First-principles data

We ran transition-state theory on rev-vdW-DF2//r2SCAN+rVV10 on the reaction O-H* + Ru(EtCp)2 → O-Ru(EtCp)* + EtCpH (Ru(EtCp)2 = bis(ethylcyclopentadienyl)ruthenium) at a full inhibitor layer of butanoic acid (bound by nPrCOOH + OH* → C4H7O2* + H2O; 3.4 per nm²), less one molecule per cell, on non-crystalline SiO2 with 4.1 surface OH groups per square nanometer (1.45 nm² cell, gas at 10 Pa) (remark: not checked against measurements; an unconfirmed saddle; one patch of a glass that a learned potential made; the separated products may be too high; the slab has a lower form; with estimated vibrations) and found that its log10(net TOF / s⁻¹) at 150 °C, without competing reactions is -18.7, its log10(net TOF / s⁻¹) at 250 °C, without competing reactions is -15.8 and its log10(net TOF / s⁻¹) at 350 °C, without competing reactions is -13.7.
We ran transition-state theory on r2SCAN+rVV10 on the reaction [CHO2]* + Mo(CO)6 → [CHO2]Mo(CO)5* + CO at a full inhibitor layer of HCOOH (bound by HCOOH + NH2* → CHO2* + NH3; 4.3 per nm²) on amorphous Si3N4 surface with 4.3 NH2 nm⁻² and 4.3 NH nm⁻² (1.16 nm² cell, gas at 10 Pa) (remark: not checked against measurements; an unconfirmed saddle; its edge-sharing tetrahedra may be unusually reactive; one patch of a glass that a learned potential made; the separated products may be too high; the slab has a lower form; with estimated vibrations) and found that its log10(net TOF / s⁻¹) at 150 °C, without competing reactions is -9.7, its log10(net TOF / s⁻¹) at 250 °C, without competing reactions is -7.8 and its log10(net TOF / s⁻¹) at 350 °C, without competing reactions is -6.4.
When the reaction Ru(dmbd)(CO)3 → Ru(dmbd)(CO)3* (between the inhibitors; Ru(dmbd)(CO)3 = tricarbonyl(2,3-dimethylbutadiene)ruthenium) at a full inhibitor layer of aniline (bound by aniline → C6H6N* + ½ H2; 1.9 per nm²) on bare ruthenium(0001) (1.57 nm² cell, gas at 10 Pa) is calculated with transition-state theory on r2SCAN+rVV10 (remark: not checked against measurements; from a constrained structure, not a true saddle; other bonds change too; the top may be a constrained point on the way into the layer; with estimated vibrations), the log10(net TOF / s⁻¹) at 150 °C, without competing reactions is 2.5, the log10(net TOF / s⁻¹) at 250 °C, without competing reactions is 1.5 and the log10(net TOF / s⁻¹) at 350 °C, without competing reactions is 0.9.
When the reaction C4H7O2* + H* → nPrCOOH at a full inhibitor layer of butanoic acid (bound by nPrCOOH + OH* → C4H7O2* + H2O; 4.5 per nm²) on non-crystalline Al2O3 with 7.2 surface OH groups per square nanometer (1.11 nm² cell) is calculated with transition-state theory on ωB97M-V//r2SCAN+rVV10 (remark: r2SCAN+rVV10 missed its lab check on layers' densities and losses; one patch of a glass that a learned potential made; other bonds change too; the loss may only thin the layer; the slab has a lower form), the log10(net TOF / s⁻¹) at 150 °C, without competing reactions is -9.2, the log10(net TOF / s⁻¹) at 250 °C, without competing reactions is -3.7, the log10(net TOF / s⁻¹) at 350 °C, without competing reactions is 0.0 and the log10(net TOF / s⁻¹) at 450 °C, without competing reactions is 2.6.
We ran transition-state theory on optB88-vdW//r2SCAN+rVV10 on the reaction Hf(OtBu)4 → Hf(OtBu)3* + OtBu* (Hf(OtBu)4 = tetrakis(tert-butoxo)hafnium) at a full inhibitor layer of pyridine (bound by pyridine → C5H4N* + ½ H2; 4.7 per nm²) on bare tungsten(110) (1.48 nm² cell, gas at 10 Pa) (remark: not checked against measurements; a structure isn't fully relaxed; from a constrained structure, not a true saddle; the final products' energy is unknown; the inhibitors move aside, over an unknown barrier; with estimated vibrations) and found that its log10(net TOF / s⁻¹) at 150 °C, without competing reactions is -59.3, its log10(net TOF / s⁻¹) at 250 °C, without competing reactions is -49.4 and its log10(net TOF / s⁻¹) at 350 °C, without competing reactions is -42.6.